Relaxed structures from a DFT study of an ordered monolayer of the carboxylic acid C9H18O2 (R-COOH → RCOO* + ½ H2, R = octyl) on bare Ni(111)

They can include metastable forms, forms that only their symmetry keeps from distorting, and reference structures, such as a clean host or a free molecule. Many lattices were held, and may come from another functional. Learned potentials proposed many of the starting structures, and made any amorphous part.

A slab (18 C, 34 H, 28 Ni and 4 O atoms, net moment 18.1 μB), relaxed in rev-vdW-DF2 with the first 14 atoms held:
84
Lattice="-8.576 -2.122 0 0 -4.244 0 0 0 36" pbc="T T F"
Ni -6.126 -4.951 1
Ni -3.675 -4.951 1
Ni -7.351 -2.829 1
Ni -4.901 -2.829 1
Ni -2.45 -2.829 1
Ni 0 -2.829 1
Ni -1.225 -0.707 1
Ni -7.351 -5.659 3.001
Ni -6.126 -3.537 3.001
Ni -3.675 -3.537 3.001
Ni -1.225 -3.537 3.001
Ni -4.901 -1.415 3.001
Ni -2.45 -1.415 3.001
Ni 0 -1.415 3.001
Ni -2.452 -4.257 4.982
Ni -7.356 -4.247 5.038
Ni -4.893 -4.238 5.048
Ni -8.557 -2.119 5.049
Ni -3.693 -2.12 5.005
Ni -1.21 -2.132 4.991
Ni -6.13 -2.143 5.057
Ni -2.447 -2.841 6.903
Ni -6.133 -4.955 6.963
Ni -3.659 -4.941 7.045
Ni -1.236 -0.716 6.954
Ni -7.364 -2.848 7.143
Ni -4.898 -2.816 7.132
Ni -0.049 -2.846 7.111
O -3.164 -0.935 8.897
O -7.323 -3.15 9.056
O -0.177 -2.783 9.066
O -4.596 -2.684 9.057
C -3.7 -1.915 9.532
C -7.902 -4.134 9.628
H -2.327 -2.936 10.699
H -6.57 -5.153 10.847
C -3.142 -2.211 10.897
C -7.422 -4.464 11.027
H -2.662 -1.296 11.283
H -0.283 -3.889 11.504
H -4.599 -3.694 11.466
H -6.993 -3.548 11.464
C -4.126 -2.797 11.901
C -8.41 -5.123 11.987
H -4.941 -2.072 12.087
H -0.662 -2.303 12.2
H -2.647 -3.897 13.02
H -6.919 -1.994 13.093
C -3.433 -3.143 13.216
C -7.729 -5.513 13.303
H -2.902 -2.247 13.597
H -7.229 -4.62 13.726
H -4.908 -4.557 13.931
H -0.615 -0.616 13.945
C -4.371 -3.662 14.302
C -0.088 -3.978 14.361
H -5.145 -2.9 14.51
H -0.873 -3.239 14.603
H -2.877 -4.784 15.384
H -7.17 -3.02 15.407
C -3.639 -4.011 15.597
C -7.935 -2.257 15.645
H -3.078 -3.121 15.947
H -7.38 -5.625 16.032
H -5.116 -5.389 16.37
H -0.846 -1.539 16.364
C -4.554 -4.5 16.717
C -0.273 -0.671 16.748
H -5.311 -3.722 16.933
H -1.024 -4.146 17.007
H -7.348 -3.982 17.741
H -3.04 -1.372 17.771
C -3.802 -4.85 18
C -8.089 -3.207 18.009
H -3.241 -3.959 18.345
H -7.506 -2.342 18.376
H -0.999 -2.478 18.796
H -5.25 -2.016 18.815
C -4.705 -5.353 19.124
C -0.406 -1.61 19.132
H -5.455 -4.594 19.406
H -1.114 -0.838 19.476
H -8.387 -4.052 20.002
H -4.126 -1.359 20.027

A slab (18 C, 34 H, 28 Ni and 4 O atoms, net moment 18.2 μB), relaxed in rev-vdW-DF2 with the first 14 atoms held:
84
Lattice="-8.576 -2.122 0 0 -4.244 0 0 0 36" pbc="T T F"
Ni -6.126 -4.951 1
Ni -3.675 -4.951 1
Ni -7.351 -2.829 1
Ni -4.901 -2.829 1
Ni -2.45 -2.829 1
Ni 0 -2.829 1
Ni -1.225 -0.707 1
Ni -7.351 -5.659 3.001
Ni -6.126 -3.537 3.001
Ni -3.675 -3.537 3.001
Ni -1.225 -3.537 3.001
Ni -4.901 -1.415 3.001
Ni -2.45 -1.415 3.001
Ni 0 -1.415 3.001
Ni -7.364 -4.257 5.033
Ni -4.916 -4.248 4.992
Ni -2.432 -4.24 5.024
Ni -6.138 -2.115 5.004
Ni -3.667 -2.135 4.981
Ni -0.027 -4.244 5.058
Ni -1.217 -2.127 5.089
Ni -3.698 -4.954 6.905
Ni -7.35 -2.84 6.948
Ni -4.918 -2.826 6.957
Ni -6.095 -4.937 7.077
Ni -2.501 -2.847 7.061
Ni -1.243 -0.722 7.143
Ni -8.549 -4.959 7.16
O -3.028 -2.583 8.911
O -5.996 -5.089 9
O -8.259 -5.161 9.089
O -1.604 -0.828 9.055
C -2.489 -1.6 9.54
C -7.105 -5.368 9.587
H -3.885 -4.865 10.736
H -6.135 -2.506 10.838
C -6.997 -1.822 10.923
C -3.03 -1.304 10.918
H -7.908 -2.425 11.057
H -3.457 -2.233 11.334
H -1.599 -4.01 11.401
H -5.944 -4.462 11.939
C -2.036 -0.661 11.88
C -6.79 -5.145 12.13
H -1.196 -1.36 12.057
H -7.685 -4.51 12.268
H -3.493 -3.801 13.038
C -2.682 -4.536 13.215
H -5.601 -2.3 13.264
C -6.526 -1.706 13.402
H -7.339 -2.442 13.54
H -3.176 -1.185 13.648
H -1.178 -3.089 13.795
C -1.695 -3.966 14.233
H -0.904 -0.473 14.431
H -5.554 -4.393 14.549
C -6.397 -5.101 14.665
H -7.304 -4.478 14.782
H -3.129 -2.8 15.356
C -2.352 -3.566 15.553
H -5.316 -2.354 15.792
C -6.193 -1.693 15.928
H -2.889 -4.44 15.972
H -7.059 -2.37 16.057
H -0.826 -2.16 16.173
C -1.37 -3.03 16.594
H -0.598 -3.797 16.799
H -5.1 -4.477 17.085
C -6.002 -5.109 17.198
H -6.849 -4.408 17.315
H -2.801 -1.845 17.697
C -2.039 -2.619 17.906
H -2.591 -3.485 18.319
H -5.074 -2.468 18.305
C -5.87 -1.718 18.459
H -6.801 -2.298 18.601
H -0.494 -1.226 18.562
C -1.049 -2.098 18.947
H -0.309 -2.871 19.213
H -4.62 -4.603 19.624
C -5.568 -5.16 19.724
H -6.361 -4.424 19.934
H -1.558 -1.788 19.874
H -5.478 -1.573 20.603

A slab (18 C, 34 H, 28 Ni and 4 O atoms, net moment 18.1 μB), relaxed in rev-vdW-DF2 with the first 14 atoms held:
84
Lattice="-8.576 -2.122 0 0 -4.244 0 0 0 36" pbc="T T F"
Ni -6.126 -4.951 1
Ni -3.675 -4.951 1
Ni -7.351 -2.829 1
Ni -4.901 -2.829 1
Ni -2.45 -2.829 1
Ni 0 -2.829 1
Ni -1.225 -0.707 1
Ni -7.351 -5.659 3.001
Ni -6.126 -3.537 3.001
Ni -3.675 -3.537 3.001
Ni -1.225 -3.537 3.001
Ni -4.901 -1.415 3.001
Ni -2.45 -1.415 3.001
Ni 0 -1.415 3.001
Ni -8.574 -6.363 5.048
Ni -4.896 -4.257 4.992
Ni -7.367 -4.241 5.025
Ni -6.142 -2.132 4.993
Ni -3.664 -2.119 5.016
Ni -1.233 -2.141 5.042
Ni -2.467 -4.241 5.057
Ni -6.123 -4.958 6.947
Ni -4.911 -2.844 6.914
Ni -1.235 -0.709 6.961
Ni -8.569 -4.953 7.097
Ni -3.707 -4.961 7.1
Ni -7.311 -2.831 7.095
Ni -2.461 -2.834 7.128
O -7.201 -2.921 9.04
O -0.012 -2.589 8.998
O -4.195 -1.065 8.966
O -2.747 -2.803 9.056
C -8.017 -3.736 9.592
C -3.654 -2.066 9.563
H -4.897 -3.293 10.678
C -4.208 -2.458 10.913
C -8.387 -3.542 11.041
H -8.51 -2.462 11.227
H -0.788 -1.907 11.171
H -4.824 -1.629 11.296
H -2.505 -3.661 11.482
H -6.966 -5.088 11.605
C -3.176 -2.914 11.947
C -7.381 -4.154 12.03
H -6.531 -3.467 12.171
H -2.544 -2.053 12.234
H -4.413 -4.39 12.934
C -3.826 -3.492 13.204
H -0.27 -3.08 13.209
C -8.043 -4.46 13.373
H -4.557 -2.762 13.605
H -8.546 -3.547 13.751
H -2.097 -4.584 13.923
H -6.509 -5.839 14.024
C -2.835 -3.854 14.313
C -7.08 -4.982 14.436
H -2.257 -2.955 14.597
H -6.333 -4.202 14.671
H -4.09 -1.092 15.268
H -8.5 -6.231 15.482
C -3.516 -4.434 15.553
C -7.786 -5.419 15.718
H -4.265 -3.705 15.924
H -8.4 -4.579 16.1
H -1.819 -1.284 16.336
H -6.201 -2.464 16.43
C -2.559 -4.785 16.693
C -6.833 -5.885 16.818
H -1.978 -3.887 16.977
H -6.139 -5.063 17.072
H -3.869 -1.981 17.627
H -8.243 -2.934 17.817
C -3.278 -1.096 17.924
C -7.553 -2.112 18.081
H -4.011 -4.591 18.277
H -8.192 -5.535 18.459
H -5.965 -3.399 18.843
H -1.61 -2.23 18.757
C -2.343 -1.468 19.073
C -6.609 -2.573 19.19
H -1.778 -0.592 19.43
H -5.949 -1.754 19.52
H -2.902 -1.879 19.929
H -7.165 -2.931 20.071

A slab (9 C, 17 H, 16 Ni and 2 O atoms, net moment 10.3 μB), relaxed in rev-vdW-DF2 with the first 8 atoms held:
44
Lattice="-4.9006 0 0 0 -4.244 0 0 0 36" pbc="T T F"
Ni -2.45 -2.829 1
Ni 0 -2.829 1
Ni -3.675 -0.707 1
Ni -1.225 -0.707 1
Ni -3.675 -3.537 3.001
Ni -1.225 -3.537 3.001
Ni -2.45 -1.415 3.001
Ni 0 -1.415 3.001
Ni -3.663 -2.115 5.03
Ni -1.23 -2.131 5.002
Ni -4.892 -0.012 5.013
Ni -2.465 -4.234 5.056
Ni -4.895 -2.838 6.951
Ni -1.216 -0.71 6.963
Ni -2.418 -2.828 7.11
Ni -3.695 -0.711 7.138
O -2.317 -2.632 9.039
O -3.829 -0.943 9.07
C -3.113 -1.835 9.642
C -3.27 -2.006 11.137
H -1.549 -3.286 11.344
H -4.044 -2.79 11.257
H -3.693 -1.077 11.555
H -1.26 -1.607 11.824
C -2 -2.427 11.874
C -2.28 -2.796 13.331
H -3.01 -3.628 13.358
H -0.521 -4.026 13.595
H -2.776 -1.946 13.842
C -1.036 -3.197 14.121
H -0.321 -2.353 14.137
H -2.068 -0.228 15.53
C -1.352 -3.628 15.554
H -4.487 -0.603 15.836
H -1.876 -2.802 16.074
C -0.125 -4.036 16.368
H -4.317 -3.187 16.421
H -1.183 -1.105 17.714
C -0.471 -0.262 17.781
H -3.607 -1.502 18.101
H -1.01 -3.697 18.31
C -4.155 -0.685 18.6
H -3.451 -4.092 18.73
H -4.444 -1.041 19.602

A slab (9 C, 17 H, 16 Ni and 2 O atoms, net moment 10.6 μB), relaxed in rev-vdW-DF2 with the first 8 atoms held:
44
Lattice="-2.4503 4.244 0 -4.9006 0 0 0 0 36" pbc="T T F"
Ni -4.901 1.415 1
Ni -2.45 1.415 1
Ni -6.126 3.537 1
Ni -3.675 3.537 1
Ni -3.675 0.707 3.001
Ni -1.225 0.707 3.001
Ni -4.901 2.829 3.001
Ni -2.45 2.829 3.001
Ni -4.903 0.01 5.003
Ni -2.456 0.013 5.005
Ni -3.681 2.112 5.044
Ni -1.228 2.118 5.033
Ni -3.687 3.538 6.948
Ni -6.13 3.545 6.96
Ni -4.909 1.419 7.116
Ni -2.463 1.431 7.112
O -5.022 1.197 9.037
O -2.375 1.349 9.036
C -1.256 1.138 9.612
C -1.312 0.732 11.069
H -6.758 3.969 11.083
H -4.413 4.082 11.103
H -1.862 1.515 11.622
C -4.867 0.435 11.719
H -4.257 1.357 11.745
H -3.218 3.197 13.073
C -2.592 4.11 13.128
H -5.592 3.074 13.213
H -0.717 0.581 13.747
C -6.183 3.773 13.837
H -3.116 0.445 13.928
H -2.109 2.244 15.123
C -6.397 3.162 15.222
H -4.495 2.135 15.341
H -6.999 3.857 15.838
C -5.101 2.828 15.956
H -4.492 3.748 16.057
H -1.012 1.284 17.234
C -5.325 2.215 17.34
H -3.387 1.23 17.505
H -5.95 2.899 17.943
C -4.024 1.922 18.081
H -3.444 2.847 18.239
H -4.207 1.469 19.068

A slab (9 C, 17 H, 16 Ni and 2 O atoms, net moment 10.6 μB), relaxed in rev-vdW-DF2 with the first 8 atoms held:
44
Lattice="-2.4503 4.244 0 -4.9006 0 0 0 0 36" pbc="T T F"
Ni -4.901 1.415 1
Ni -2.45 1.415 1
Ni -6.126 3.537 1
Ni -3.675 3.537 1
Ni -3.675 0.707 3.001
Ni -1.225 0.707 3.001
Ni -4.901 2.829 3.001
Ni -2.45 2.829 3.001
Ni -4.897 0.016 5.011
Ni -2.449 0.008 5.002
Ni -3.671 2.113 5.05
Ni -1.224 2.119 5.034
Ni -6.13 3.548 6.963
Ni -3.667 3.542 6.955
Ni -4.895 1.442 7.119
Ni -2.45 1.415 7.108
O -2.332 1.089 9.007
O -5.002 1.458 9.055
C -1.206 1.151 9.61
H -6.633 4.069 11.037
C -1.211 0.785 11.077
H -4.299 4.131 11.164
H -1.747 1.583 11.625
C -4.739 0.525 11.687
H -4.147 1.459 11.69
H -5.391 3.21 13.145
H -3.016 3.274 13.065
C -7.313 4.203 13.101
H -0.54 0.661 13.733
C -5.981 3.898 13.781
H -2.932 0.583 13.857
H -1.851 2.356 15.082
H -4.233 2.291 15.243
C -6.153 3.284 15.169
H -6.753 3.967 15.8
C -4.838 2.969 15.875
H -4.242 3.898 15.973
H -5.611 1.405 17.147
C -5.028 2.339 17.256
H -3.079 1.369 17.369
H -5.647 3.009 17.879
C -3.712 2.043 17.969
H -3.139 2.969 18.14
H -3.877 1.566 18.948

A slab (9 C, 17 H, 20 Ni and 2 O atoms, net moment 12.8 μB), relaxed in rev-vdW-DF2 with the first 10 atoms held:
48
Lattice="-6.1257 2.122 0 0 -4.244 0 0 0 36" pbc="T T F"
Ni -2.45 -2.829 1
Ni 0 -2.829 1
Ni -3.675 -0.707 1
Ni -1.225 -0.707 1
Ni -4.901 1.415 1
Ni -1.225 -3.537 3.001
Ni -4.901 -1.415 3.001
Ni -2.45 -1.415 3.001
Ni 0 -1.415 3.001
Ni -3.675 0.707 3.001
Ni -0.017 -4.237 5.039
Ni -3.677 -2.128 4.991
Ni -4.918 -0.007 5.02
Ni -2.444 -0.006 5.018
Ni -1.213 -2.11 5.065
Ni -2.485 -2.83 6.981
Ni -3.686 -0.713 6.979
Ni -4.891 1.409 6.968
Ni -6.115 -0.71 7.134
Ni -1.264 -0.705 7.133
O -5.944 -0.957 9.054
O -1.305 -0.545 9.068
C -0.507 -3.979 9.65
H -4.819 0.807 10.878
C -0.303 -4.13 11.139
H -4.274 -1.764 11.085
C -5.007 -2.508 11.449
H -1.054 -0.595 11.525
H -0.47 -3.152 11.624
H -3.184 0.068 12.712
C -4.805 1.482 12.943
H -2.656 -2.506 12.956
H -5.548 0.738 13.294
C -3.401 0.988 13.29
H -5.019 -1.834 13.51
H -1.586 -0.7 14.567
H -1.065 -3.275 14.827
C -3.214 0.711 14.781
H -3.961 -0.039 15.109
C -1.815 0.217 15.145
H -3.438 -2.613 15.356
H -6.113 0.64 16.429
C -1.639 -0.071 16.637
H -5.6 -1.928 16.725
H -2.386 -0.825 16.949
C -0.235 -0.562 16.986
H -1.87 -3.401 17.214
H -0.133 -0.782 18.06

A slab (9 C, 17 H, 20 Ni and 2 O atoms, net moment 12.8 μB), relaxed in rev-vdW-DF2 with the first 10 atoms held:
48
Lattice="-6.1257 2.122 0 0 -4.244 0 0 0 36" pbc="T T F"
Ni -2.45 -2.829 1
Ni 0 -2.829 1
Ni -3.675 -0.707 1
Ni -1.225 -0.707 1
Ni -4.901 1.415 1
Ni -1.225 -3.537 3.001
Ni -4.901 -1.415 3.001
Ni -2.45 -1.415 3.001
Ni 0 -1.415 3.001
Ni -3.675 0.707 3.001
Ni -3.687 -2.114 5.039
Ni -1.227 -2.128 4.991
Ni -2.467 -0.007 5.028
Ni -6.121 2.115 5.006
Ni -4.886 0.008 5.053
Ni -2.435 -2.833 6.98
Ni -0.03 -2.831 6.963
Ni -1.231 -0.714 6.98
Ni -4.923 1.414 7.086
Ni -3.65 -0.711 7.152
O -5.12 1.635 8.983
O -3.661 -0.882 9.101
C -4.457 -1.727 9.63
H -0.199 -0.947 11.019
H -0.669 -3.497 11.132
C -4.657 -1.711 11.131
C -6.078 -2.121 11.528
H -4.388 -0.712 11.512
H -3.922 -2.422 11.56
H -1.754 -1.588 12.815
C -0.148 -0.162 13.032
H -2.298 0.082 13.012
C -1.553 -0.654 13.377
H -5.529 1.238 13.423
H -6.073 -1.328 13.554
H -3.361 -2.35 14.623
C -1.77 -0.903 14.867
H -3.924 -0.69 14.852
H -1.016 -1.631 15.228
C -3.168 -1.423 15.199
H -1.582 0.031 15.43
H -4.994 1.098 16.45
C -3.377 -1.701 16.687
H -5.547 -1.479 16.716
H -2.623 -2.437 17.026
C -4.779 -2.217 17.005
H -3.179 -0.777 17.262
H -4.906 -2.43 18.077

A slab (9 C, 17 H, 20 Ni and 2 O atoms, net moment 12.8 μB), relaxed in rev-vdW-DF2 with the first 10 atoms held:
48
Lattice="-6.1257 2.122 0 0 -4.244 0 0 0 36" pbc="T T F"
Ni -2.45 -2.829 1
Ni 0 -2.829 1
Ni -3.675 -0.707 1
Ni -1.225 -0.707 1
Ni -4.901 1.415 1
Ni -1.225 -3.537 3.001
Ni -4.901 -1.415 3.001
Ni -2.45 -1.415 3.001
Ni 0 -1.415 3.001
Ni -3.675 0.707 3.001
Ni -0.01 -4.232 5.013
Ni -3.671 -2.131 5.027
Ni -1.239 -2.128 5.04
Ni -4.926 -0.009 5.024
Ni -2.465 0.014 5.014
Ni -3.698 -0.705 6.977
Ni -1.248 -0.707 6.951
Ni -4.926 1.421 6.974
Ni -0.01 -2.821 7.126
Ni -2.496 -2.824 7.153
O -2.377 -2.994 9.088
O -0.112 -2.908 9.053
C -1.231 -3.061 9.653
H -5.716 1.547 10.998
C -1.191 -3.373 11.137
H -2.018 0.168 11.346
H -5.179 -1.065 11.367
C -5.968 -1.803 11.599
H -1.446 -2.444 11.685
H -4.299 0.684 12.906
C -5.928 -2.15 13.088
H -3.789 -1.906 13.265
H -0.574 -0.789 13.323
C -4.554 1.575 13.514
H -0.064 -3.38 13.69
H -2.802 -0.166 14.789
C -4.449 1.224 14.998
H -2.307 -2.748 15.133
H -5.201 0.451 15.249
C -3.06 0.726 15.395
H -4.71 -2.133 15.608
H -1.26 -1.007 16.668
C -2.93 0.381 16.88
H -0.772 -3.583 17.044
H -3.679 -0.39 17.14
C -1.532 -0.112 17.252
H -3.186 -2.973 17.484
H -1.461 -0.372 18.319
